Within DFT (PBEsol), a substitutional copper impurity at the magnesium site in In6ZrMg (P4/mmm) (1 in 4) is found to have a mean density of states in a window of roughly ±0.4 eV centred on EF of 0.462 states/eV per atom. ZnMgSrGe2 (I-4m2) was studied in DFT (PBEsol), where its mean density of states in a window of roughly ±0.2 eV centred on EF equals 0.360 states/eV per atom, its Voigt–Reuss–Hill shear modulus equals 29.17 GPa, its Young's modulus (Voigt–Reuss–Hill average) equals 74.39 GPa, its C11 equals 99.70 GPa, its C12 equals 27.00 GPa and its C13 equals 38.96 GPa. Within PET-MAD-S 1.6 (machine-learned potential), Ag2MgCa3(110) surface (P4/mmm) (10.3 Å film) is found to have a surface energy γ of 0.63 J m⁻². Ni2Ru5 (R-3m) was studied in DFT (r2SCAN), where its mean atomic volume equals 12.8 Å3/atom.